DFT results

Within PET-OMat-S (machine-learned potential), HfZr6TiN8 in P2/m is found to have a mean atomic volume of 11.8 Å3/atom.